We ran DFT (r2SCAN) on Sr3Au2Zn3 (space group Cmcm) and found that its N(EF) with SOC is 0.60 per eV per atom.
We ran DFT (r2SCAN) on Nb5Pt3 (space group Cmmm) and found that its N(EF) with SOC is 0.69 per eV per atom and its E_coh with spin-orbit coupling is 6.40 eV atom⁻¹.